First-principles data

1. CsRbMg2P2 (space group P4mm): PET-OMat-S (machine-learned potential) mean atomic volume 28.8 Å^3/atom
2. NaMnSi2O6(001) (space group C2/c), 10.4 Å film: PBEsol+DMFT maximum long-time d-shell magnetic moment in the paramagnetic phase 3.927 μB, largest instantaneous d-shell magnetic moment 4.007 μB
3. austenite (Fe), Zn_Fe defect, 1 in 27: PBEsol+DMFT maximum long-time d-shell magnetic moment in the paramagnetic phase 1.731 μB, largest instantaneous d-shell magnetic moment 2.387 μB
4. Ga6SbAs5 (space group P31m), Be_Ga defect (site 2 of 3), 1 in 18: r2SCAN lattice parameter a 6.972 angstrom, c 6.642 angstrom, avg. dopant–NN distance (4 neighbors) 2.312 angstrom, volume change per atom -1.612 %
5. Mn3Fe3Ni4(110) (space group P4/mmm), 5.2 Å film: PBEsol work function 4.56 eV
6. TaNbMoP3 (space group Cm), neutral Mo vacancy, 36-atom cell, from the pure elements: r²SCAN+SOC (remark: doubtful: it includes the strain energy of another functional's geometry) formation enthalpy 3.11 eV
7. ScZr5N6(010) (space group C2/m), 4.8 Å film: LDA work function 3.46 eV
8. Ce2Br5(001) (space group P2_1/m), 13.4 Å film: PBEsol work function 4.10 eV
9. β-FeSi2, Ir_Si defect (site 2 of 2), 1 in 16: PBEsol total spin magnetic moment of the cell 1 μB, largest local spin magnetic moment μ_spin 0.475 μB
10. Ta4AlC3 MAX phase, Ti_Ta defect (6-fold site), 4.17% Ti: r2SCAN density of electronic states g(E) within roughly 0.4 eV on either side of the Fermi level 0.295 states/eV per atom
11. Sc4PdIn3, (110) film, about 9 Å thick (on the ordered crystal's own axes), with Ga for the outermost In: r2SCAN work function 3.58 eV
12. SrCuGe (space group P-6m2), v_Cu⁰ defect, 24-atom cell: PBEsol density of electronic states g(E) within roughly 0.4 eV on either side of the Fermi level 0.612 states/eV per atom
13. ZrCoSi2 (space group Immm), Hf_Zr defect (14-fold site), 1 in 8: HSE06 energy of substitution 0.33 eV
14. YZn6Ga2 (space group P4/mmm): HSE06 density of electronic states g(E) within roughly 0.4 eV on either side of the Fermi level 0.212 states/eV per atom
15. Sc2PtPd (space group Fm-3m), (110) surface, 9.2 Å film: PBEsol surface energy γ 1.32 J m⁻²
16. Ac2S2Te(11-20) (space group P-3m1), 7.3 Å film: HSE06 calculated minimum direct band gap 2.340 eV